Simulation summary

## triclinic Sc3Si5 [P1, No. 1], neutral H in an interstitial position, 32-atom cell
LDA results
mean density of states in a window of roughly ±0.4 eV centred on EF: 0.294 states/eV per atom

## (10-10)-oriented hexagonal BaPd2Ga surface [P6_3/mmc, No. 194], 7.6 Å film
HISS results
computed band gap: 0.00 eV

## stannite Cu2HgSnTe4, substitutional Cr impurity at the Hg site, 1 in 4
PBEsol results
remark: doubtful: the moment doesn't fit the electron count, so bands are partly filled on this k-mesh
computed energy gap between occupied and unoccupied states: 0.000 eV

## monoclinic In2Ga2PAs3 [Pm, No. 6], substitutional Se impurity at the P site, 1 in 4
HSE06 results
computed largest energy gap near the Fermi level: 0.652 eV
computed energy gap between occupied and unoccupied states: 0.000 eV

## Y2NiIn, (110) film, about 7 Å thick (on the ordered crystal's own axes)
r²SCAN results
mean density of states in a window of roughly ±0.2 eV centred on EF: 0.871 states/eV per atom

## rhombohedral Mn3Fe3Ni [R3m, No. 160]
PBEsol results
remark: doubtful
cell length a: 3.953 angstrom
unit-cell parameter c: 16.92 angstrom

## (010)-oriented monoclinic Mn3ReO6 surface [P2_1/c, No. 14], 7.8 Å film
r²SCAN results
remark: not the ground state; doubtful
mean NN distance: 1.913 angstrom
film thickness measured between the outermost atomic centers: 8.215 angstrom
shortest interatomic distance: 1.773 angstrom

## (110)-oriented cubic ordered NbW0.5Mo0.5 surface [F-43m, No. 216], 4.5 Å film
r²SCAN results
mean NN distance: 2.602 angstrom
film thickness measured between the outermost atomic centers: 2.424 angstrom
shortest interatomic distance: 2.547 angstrom